one HCl molecule on free-standing monolayer h-BN with a triangular 16-atom hole (ten B and six N) whose 12 rim atoms are replaced by O, the two faces of the relaxed defect are inequivalent, one labelled upper by r2SCAN+rVV10 (remark: r2SCAN+rVV10 missed its lab check on the few such cases measured) → E_ads in the upper-side physisorption well (negative = bound) -0.330 eV, sieving barrier relative to the upper-side physisorption well 0.119 eV
adsorbate-free GaSb(110), reaction As4(g) → As4* (adsorption of a growth species), surface cell area 1.58 nm² by ωB97M-V//r2SCAN+rVV10 (remark: not checked against measurements) → ΔE_ads (negative when energetically favorable) -0.68 eV
O adatom on the mixed Al/Ru-terminated RuAl(110) surface, 1.3 O/nm², most stable site by RPBE on rescaled rev-vdW-DF2 geometries (remark: the same calculation in rev-vdW-DF2 missed its lab check on pure metals) → ΔE_ads for H₂O(g) + * → O* + H₂(g) (negative if exothermic) -0.41 eV
clean AlN(000-1)-2×2 with Al adatoms, reaction GaH(g) → GaH* (adsorption of a growth species), 1.00 nm² cell by rev-vdW-DF2//r2SCAN+rVV10 (remark: not checked against measurements; a bond of the slab itself opens) → ΔE_ads (negative when energetically favorable) -2.07 eV
one HF molecule on free-standing graphene with a trivacancy by RPBE-D3(0) on r2SCAN+rVV10 geometries (remark: r2SCAN+rVV10 missed its lab check on the few such cases measured; the molecule can also react with the sheet) → energy of the physisorbed state relative to the separated adsorbate and surface -0.197 eV
B* on Ru(101̄0), 1.4 B/nm², most stable site by RPBE on rescaled rev-vdW-DF2 geometries (remark: the same calculation in rev-vdW-DF2 missed its lab check on pure metals) → ΔE_B = E(B*) + (3/2) E(H₂, gas) − E(*) − E(BH₃, gas) -1.09 eV
clean (111)A surface of InP with 2×2 reconstruction, reaction GaCl(g) → GaCl* (adsorption of a growth species), surface cell area 1.80 nm² by rev-vdW-DF2//r2SCAN+rVV10 (remark: not checked against measurements) → ΔE_ads (negative when energetically favorable) -1.13 eV
atomic O on the Ti(0001) surface, 1.9 O atoms/nm², most stable site by RPBE on rescaled rev-vdW-DF2 geometries (remark: the same calculation in rev-vdW-DF2 missed its lab check on pure metals; magnetic, but relaxed without spin) → ΔE_ads for H₂O(g) + * → O* + H₂(g) (negative if exothermic) -3.29 eV